Simulation summary

Compound & Symmetry & Method & Shear modulus μ [GPa] & Young's modulus E [GPa] \\
\hline
tetragonal BiTh$_{3}$ & P4/nmm & r2SCAN meta-GGA & 28 & 72 \\
Y2S3 & Pnma & r²SCAN+rVV10 & 43 & 110 \\